First-principles data

compound  space group  method  remark  calculated excess of the least direct gap over the band gap by DD-RSH-CAM [eV]
β-sodium disulfide  No. 194  DD-RSH-CAM  -  0.00
K3Ag2Cl5  Imm2  DD-RSH-CAM with spin-orbit coupling  -  0.00
lithium tetraiodoaluminate (LiAlI4)  No. 82  DD-RSH-CAM with spin-orbit coupling  -  0.11
matlockite (lead chlorofluoride)  No. 129  DD-RSH-CAM with spin-orbit coupling  -  0.11
ordered NaBr0.2Cl0.8  No. 166  DD-RSH-CAM with spin-orbit coupling  -  0.00
CsClF  No. 139  DD-RSH-CAM with spin-orbit coupling  -  0.00
BaZr2SnO6  No. 160  DD-RSH-CAM with spin-orbit coupling  -  0.35
NaSmSe2  R-3m  DD-RSH-CAM  4f levels left out  0.93